First-principles data

Task: estimate the r2SCAN+rVV10 result for CuAl2AsSe2 in I-4m2.
Answer: net magnetic moment μ 0.00 μB per atom